DFT results

- amorphous In2O3, In atom (bonded to 5 O; to 6 O without the defect; 3.22 Å from the defect) at interstitial H (charge -1; as a hydroxyl; nearest metals In at 2.5 Å, In at 2.6 Å, In at 2.7 Å, In at 2.8 Å and In at 2.9 Å): r2SCAN meta-GGA (remark: not checked against measurements; a learned potential made the glass; it may ionize in a larger cell; metals trap two of the electrons, and in HSE06 such forms are almost never as stable as charge +1; includes a lasting rearrangement of the glass; without the cell's charged background, about 0.2 eV higher per unit of positive charge; with the core hole its sign may differ) initial-state chemical shift of the In 1s binding energy from its mean in the defect-free film 0.10 eV, In 1s binding energy shift in the initial-state approximation, relative to the same atom without the defect -0.05 eV
- amorphous ternary oxide containing indium and zinc in a mole ratio of 2 to 1, In atom (bonded to 6 O; 3.49 Å from the defect) at interstitial H (charge -1; as a hydroxyl; nearest metals Zn at 2.2 Å, In at 2.3 Å, In at 2.4 Å, In at 2.6 Å and Zn at 2.7 Å): r2SCAN meta-GGA (remark: not checked against measurements; a learned potential made the glass; it may ionize in a larger cell; metals trap two of the electrons, and in HSE06 such forms are almost never as stable as charge +1; includes a lasting rearrangement of the glass; without the cell's charged background, about 0.2 eV higher per unit of positive charge; with the core hole its sign may differ) initial-state chemical shift of the In 1s binding energy from its mean in the defect-free film -0.36 eV, In 1s binding energy shift in the initial-state approximation, relative to the same atom without the defect 0.04 eV
- amorphous ternary oxide containing indium and zinc in a mole ratio of 1 to 2, In atom (with a share of the trapped electrons; neighbours O at 2.13, 2.15, 2.31 and 2.49 Å; nearest metal Zn at 2.71 Å; 1.71 Å from the defect) at an O vacancy with one H 3.9 Å away (charge -1; as H on metal; the missing O was bonded to 1 In and 3 Zn; the metals nearest to the vacant site are In at 1.7 Å, Zn at 1.8 Å, In at 2.4 Å, In at 2.5 Å and Zn at 3.2 Å): r2SCAN meta-GGA (remark: not checked against measurements; a learned potential made the glass; it may ionize in a larger cell; metals trap two of the electrons, and in HSE06 such forms are almost never as stable as charge +1; includes a lasting rearrangement of the glass; without the cell's charged background, about 0.2 eV higher per unit of positive charge; with the core hole its sign may differ) initial-state chemical shift of the In 1s binding energy from its mean in the defect-free film 0.47 eV, In 1s binding energy shift in the initial-state approximation, relative to the same atom without the defect 0.45 eV
- amorphous InGaZnO4 (cooled at 3 K/ps), In atom (bonded to 5 O; 2.60 Å from the defect) at an O vacancy holding one H (charge -1; as H on metal; the missing O was bonded to 1 In, 1 Ga and 1 Zn; nearest metals Ga at 1.6 Å, In at 1.9 Å, Zn at 1.9 Å, Ga at 3.2 Å and In at 3.5 Å): r2SCAN meta-GGA (remark: not checked against measurements; a learned potential made the glass; metals trap two of the electrons, and in HSE06 such forms are almost never as stable as charge +1; includes a lasting rearrangement of the glass; without the cell's charged background, about 0.2 eV higher per unit of positive charge; with the core hole its sign may differ) initial-state chemical shift of the In 1s binding energy from its mean in the defect-free film -0.37 eV, In 1s binding energy shift in the initial-state approximation, relative to the same atom without the defect 0.15 eV
- In-Ga-Zn oxide (amorphous, 1:4:1 metal atomic ratio), In atom (bonded to 5 O; 2.42 Å from the defect) at interstitial H (charge -1; as a hydroxyl; nearest metals In at 2.4 Å, Ga at 2.5 Å, Ga at 2.7 Å, In at 2.8 Å and In at 2.8 Å): r2SCAN meta-GGA (remark: not checked against measurements; a learned potential made the glass; metals trap two of the electrons, and in HSE06 such forms are almost never as stable as charge +1; includes a lasting rearrangement of the glass; without the cell's charged background, about 0.2 eV higher per unit of positive charge; with the core hole its sign may differ) initial-state chemical shift of the In 1s binding energy from its mean in the defect-free film 0.01 eV, In 1s binding energy shift in the initial-state approximation, relative to the same atom without the defect -0.51 eV
- amorphous ternary oxide containing indium and zinc in a mole ratio of 5 to 1, In atom (bonded to 6 O; 3.59 Å from the defect) at an O vacancy holding one H (charge -1; as H on metal; the missing O was bonded to 4 In; nearest metals In at 1.7 Å, In at 2.4 Å, In at 2.4 Å, In at 2.8 Å and Zn at 3.4 Å): r2SCAN meta-GGA (remark: not checked against measurements; a learned potential made the glass; metals trap two of the electrons, and in HSE06 such forms are almost never as stable as charge +1; without the cell's charged background, about 0.2 eV higher per unit of positive charge; with the core hole its sign may differ) initial-state chemical shift of the In 1s binding energy from its mean in the defect-free film -0.15 eV, In 1s binding energy shift in the initial-state approximation, relative to the same atom without the defect -0.02 eV
- amorphous ternary oxide containing indium and gallium in a mole ratio of 1 to 1, In atom (bonded to 5 O; 3.94 Å from the defect) at an O vacancy holding one H (charge -1; as H on metal; the missing O was bonded to 1 In and 2 Ga; nearest metals Ga at 1.6 Å, Ga at 1.6 Å, In at 2.3 Å, In at 3.4 Å and Ga at 3.6 Å): r2SCAN meta-GGA (remark: not checked against measurements; a learned potential made the glass; metals trap two of the electrons, and in HSE06 such forms are almost never as stable as charge +1; without the cell's charged background, about 0.2 eV higher per unit of positive charge; with the core hole its sign may differ) initial-state chemical shift of the In 1s binding energy from its mean in the defect-free film 0.29 eV, In 1s binding energy shift in the initial-state approximation, relative to the same atom without the defect -0.04 eV
- In-Ga-Zn oxide (amorphous, 3:1:1 metal atomic ratio), In atom (bonded to 6 O; 3.54 Å from the defect) (the lower in shift of 2 such) at an O vacancy with one H 2.1 Å away (charge -1; as H on metal; the missing O was bonded to 1 In and 3 Zn; the metals nearest to the vacant site are Zn at 1.6 Å, Zn at 1.9 Å, In at 2.0 Å, Zn at 2.7 Å and Zn at 3.3 Å): r2SCAN meta-GGA (remark: not checked against measurements; a learned potential made the glass; it may ionize in a larger cell; metals trap two of the electrons, and in HSE06 such forms are almost never as stable as charge +1; without the cell's charged background, about 0.2 eV higher per unit of positive charge; with the core hole its sign may differ) initial-state chemical shift of the In 1s binding energy from its mean in the defect-free film -0.21 eV, In 1s binding energy shift in the initial-state approximation, relative to the same atom without the defect -0.18 eV
- In-Ga-Zn oxide (amorphous, 10:1:1 metal atomic ratio), In atom (bonded to 6 O; 3.82 Å from the defect) at an O vacancy (charge 0; the missing O was bonded to 3 In and 1 Zn; nearest metals In at 2.1 Å, In at 2.1 Å, Zn at 2.6 Å, In at 2.9 Å and Zn at 3.7 Å): r2SCAN meta-GGA (remark: not checked against measurements; a learned potential made the glass; with the core hole its sign may differ) initial-state chemical shift of the In 1s binding energy from its mean in the defect-free film -0.01 eV, In 1s binding energy shift in the initial-state approximation, relative to the same atom without the defect -0.20 eV
- In-Ga-Zn oxide (amorphous, 2:3:1 metal atomic ratio), In atom (bonded to 6 O; to 5 O without the defect; 3.54 Å from the defect) at an O vacancy (charge 0; the missing O was bonded to 2 In, 1 Ga and 1 Zn; nearest metals Zn at 1.6 Å, Ga at 1.7 Å, In at 2.4 Å, In at 2.6 Å and In at 3.5 Å): r2SCAN meta-GGA (remark: not checked against measurements; a learned potential made the glass; with the core hole its sign may differ) initial-state chemical shift of the In 1s binding energy from its mean in the defect-free film 0.24 eV, In 1s binding energy shift in the initial-state approximation, relative to the same atom without the defect 0.06 eV
- amorphous ternary oxide containing indium and zinc in a mole ratio of 1 to 1, In atom (bonded to 5 O; 2.59 Å from the defect) at interstitial H (charge -1; as a hydroxyl; nearest metals Zn at 2.5 Å, Zn at 2.5 Å, In at 2.6 Å, In at 2.9 Å and In at 3.1 Å): r2SCAN meta-GGA (remark: not checked against measurements; a learned potential made the glass; it may ionize in a larger cell; metals trap two of the electrons, and in HSE06 such forms are almost never as stable as charge +1; includes a lasting rearrangement of the glass; without the cell's charged background, about 0.2 eV higher per unit of positive charge; with the core hole its sign may differ) initial-state chemical shift of the In 1s binding energy from its mean in the defect-free film 0.13 eV, In 1s binding energy shift in the initial-state approximation, relative to the same atom without the defect 0.16 eV
- In-Ga-Zn oxide (amorphous, 4:2:3 metal atomic ratio), In atom (bonded to 6 O; 3.68 Å from the defect) at an O vacancy with one H 2.8 Å away (charge -1; as H on metal; the missing O was bonded to 3 In; the metals nearest to the vacant site are In at 1.9 Å, In at 2.0 Å, In at 2.5 Å, In at 3.1 Å and In at 3.2 Å): r2SCAN meta-GGA (remark: not checked against measurements; a learned potential made the glass; metals trap two of the electrons, and in HSE06 such forms are almost never as stable as charge +1; without the cell's charged background, about 0.2 eV higher per unit of positive charge; with the core hole its sign may differ) initial-state chemical shift of the In 1s binding energy from its mean in the defect-free film -0.04 eV, In 1s binding energy shift in the initial-state approximation, relative to the same atom without the defect -0.29 eV
- amorphous In-Ga-Zn oxide (In:Ga:Zn = 5:1:6), In atom (bonded to 6 O; 3.61 Å from the defect) at an O vacancy holding one H (charge -1; as H on metal; the missing O was bonded to 1 In and 2 Zn; nearest metals Zn at 1.9 Å, Zn at 2.0 Å, In at 2.4 Å, In at 2.7 Å and Zn at 2.8 Å): r2SCAN meta-GGA (remark: not checked against measurements; a learned potential made the glass; metals trap two of the electrons, and in HSE06 such forms are almost never as stable as charge +1; without the cell's charged background, about 0.2 eV higher per unit of positive charge; with the core hole its sign may differ) initial-state chemical shift of the In 1s binding energy from its mean in the defect-free film -0.05 eV, In 1s binding energy shift in the initial-state approximation, relative to the same atom without the defect 0.07 eV
- In-Ga-Zn oxide (amorphous, 2:1:2 metal atomic ratio), In atom (bonded to 5 O; 2.52 Å from the defect) at an O vacancy with one H 3.2 Å away (charge -1; as H on metal; the missing O was bonded to 1 In, 1 Ga and 2 Zn; the metals nearest to the vacant site are Ga at 1.5 Å, In at 1.9 Å, Zn at 2.2 Å, In at 3.0 Å and In at 3.6 Å): r2SCAN meta-GGA (remark: not checked against measurements; a learned potential made the glass; metals trap two of the electrons, and in HSE06 such forms are almost never as stable as charge +1; without the cell's charged background, about 0.2 eV higher per unit of positive charge; with the core hole its sign may differ) initial-state chemical shift of the In 1s binding energy from its mean in the defect-free film 0.29 eV, In 1s binding energy shift in the initial-state approximation, relative to the same atom without the defect 0.08 eV
- In-Ga-Zn oxide (amorphous, 1:2:1 metal atomic ratio), In atom (bonded to 4 O; 3.60 Å from the defect) at interstitial H (charge -1; as H on metal; nearest metals Ga at 1.6 Å, Ga at 1.8 Å, Ga at 2.8 Å, In at 3.0 Å and Ga at 3.2 Å): r2SCAN meta-GGA (remark: not checked against measurements; a learned potential made the glass; usually not the lowest form at this charge; without the cell's charged background, about 0.2 eV higher per unit of positive charge; with the core hole its sign may differ) initial-state chemical shift of the In 1s binding energy from its mean in the defect-free film -0.32 eV, In 1s binding energy shift in the initial-state approximation, relative to the same atom without the defect -0.03 eV
- In-Ga-Zn oxide (amorphous, 3:1:2 metal atomic ratio), In atom (bonded to 5 O; 3.87 Å from the defect) at interstitial H (charge +1; as a hydroxyl; nearest metals Zn at 2.4 Å, In at 2.5 Å, Zn at 2.7 Å, In at 2.8 Å and Ga at 2.8 Å): r2SCAN meta-GGA (remark: not checked against measurements; a learned potential made the glass; without the cell's charged background, about 0.2 eV higher per unit of positive charge; with the core hole its sign may differ) initial-state chemical shift of the In 1s binding energy from its mean in the defect-free film 0.15 eV, In 1s binding energy shift in the initial-state approximation, relative to the same atom without the defect 0.09 eV